Calculated properties

* free-standing (110) slab of tetragonal (P42/nmc) ZrO2 with 6 cation layers, Miller indices referred to a 3.6 × 3.6 × 5.2 Å cell, 3 H2O adsorbed per 26 Å² surface cell on each side: r²SCAN on r²SCAN+rVV10 geometries (remark: the same calculation in r2SCAN+rVV10 missed its lab check) surface energy (mean of both faces, relative to the crystal and free H2O at 0 K) -0.57 J/m², binding energy per adsorbed H2O relative to the pristine film (negative for favorable binding) -1.348 eV
* a-Si3N4 with 4.3 NH2/nm² and 4.3 NH/nm², bis(cyclopentadienyl)ruthenium adsorbed, 1.16 nm² of surface per supercell: transition-state theory on HSE06-D3(BJ)//r²SCAN+rVV10 (remark: not checked against measurements; one patch of a glass that a learned potential made; the slab has a lower form) Arrhenius activation energy of molecular desorption at 250 °C 0.78 eV, log10 of the molecular desorption rate constant in s⁻¹ at 150 °C 7.3, log10 of the molecular desorption rate constant in s⁻¹ at 250 °C 9.1, log10 of the molecular desorption rate constant in s⁻¹ at 350 °C 10.2, log10 of the molecular desorption rate constant in s⁻¹ at 450 °C 11.1
* aluminium (No. 225), cleavage through a sheet of Sb on Al sites in the (111) plane, 3.63 Sb atoms/nm² (1 per 4 primitive surface cells), charge-neutral supercell, cleaved between atomic layers 2.30 Å apart: RPBE on rescaled r²SCAN geometries (remark: not checked against measurements) relaxed cleavage energy (sum over both faces) 0.813 J/m²
* uncovered (111) face of copper, surface Cu atom (bonded to 9 Cu, and to 2 C of the adsorbate; 0.1 Å above the adsorbate-free surface's top heavy atom) beside reacted MgCp2 (split into C5H5Mg (on Cu) and C5H5 (on Cu)), θ = 1.14 nm⁻²: PBEsol ΔSCF on r²SCAN+rVV10 geometries (remark: its lab check passed, but had no case like this; other products may be lower) Fermi-referenced Cu 2p3/2 XPS binding energy calibrated to a single measured peak 932.75 eV, Cu 2p3/2 BE shift from the substrate signal -0.06 eV